DFT results

compound & symmetry & theory & result \\
\hline
RaSrMgSb$_2$ & Cmc2$_1$ & r²SCAN+rVV10 & computed minimum vertical band gap in the presence of SOC 0.95 eV \\
Ta$_3$Ru$_2$Pt & Cmmm & DFT (r2SCAN) & nearest-neighbour Ta–Ru distance 2.71 Å; nearest-neighbour Ta–Pt distance 2.84 Å \\